First-principles data

Mg2PtAu6 (C2/m, monoclinic) by DFT (r2SCAN) => nearest neighbours (Mg–Pt) 2.78 Å, nearest neighbours (Au–Au) 2.79 Å, nearest neighbours (Mg–Au) 2.79 Å
Tl4CrBr6 (P4/mnc, tetragonal) by r2SCAN+U+rVV10 => nearest neighbours (Cr–Br) 2.53 Å, nearest neighbours (Tl–Br) 3.21 Å